First-principles data

According to LDA, ordered Ga0.75Al0.25P0.75As0.25 [R3m, rhombohedral] has a computed band gap of 1.38 eV.